Calculations on Ce(C2H4NO2)2(H2O)5⁺ (aq) (tricapped trigonal prismatic, doublet, ligand bound by 2 amine N and 2 carboxyl O; ligand, in any protonation state: glycinate) with ωB97M-V/SMD//B3LYP-D4 with no outer waters yield a minimum WBI of the Ce–O bonds to the ligand's carboxyl donor atoms of 0.39, a highest Wiberg bond index for coordination of the ligand's carboxyl oxygen to cerium of 0.41, a lowest Wiberg bond order from Ce to the ligand's amine N of 0.31, a highest Wiberg bond order from Ce to the ligand's amine N of 0.32, a smallest Ce–O(water) Wiberg bond index (WBI) of 0.27 and a Ce–H₂O Wiberg bond order (highest value) of 0.28.